Computed values

crystal, symmetry, system, theory, isotropic ¹⁴N hyperfine coupling a [MHz], axial ¹⁴N hyperfine coupling b (A∥ = a + 2b) [MHz], quadrupole coupling eQVzz/h of ¹⁴N [MHz], net spin on the atom (in its Voronoi cell) [electrons]
wurtzite AlN, "P6₃mc, hexagonal", "Ga–vacancy complex (Ga_Al–Va_N), charge -2, spin 1/2, about Cs symmetry, nucleus: N with 4 Al at 1.88 to 2.01 Å, 2.01 Å from the atom with the most spin, mean of 2 alike", DD-PBE0 on HSE06 geometries, 17.4, 1.35, 0.48, 0.033